At the r2SCAN on HSE06 geometries level, the (Va<sub>O</sub> + F<sub>O</sub>) complex in α-Al<sub>2</sub>O<sub>3</sub> (charge 0, spin 1/2, about C1 symmetry, nucleus: Al with 4 O at 1.84 to 1.97 Å and 1 F at 2.07 Å, 2.62 Å from the atom with the most spin) (remark: the sign means little, as η is near 1) shows a quadrupole coupling constant C<sub>Q</sub>(²⁷Al) of -11.3 MHz.
At the PBEsol on HSE06 geometries level, the (Va<sub>N</sub> + Va<sub>Al</sub>) complex in AlN (charge -1, spin 1/2, about Cs symmetry, nucleus: Al with 4 N at 1.85 to 1.91 Å, 3.03 Å from the atom with the most spin, mean of 2 alike) shows a quadrupole coupling constant C<sub>Q</sub>(²⁷Al) of -3.31 MHz and a site spin magnetisation (Voronoi-cell integration) of 0.005 electrons.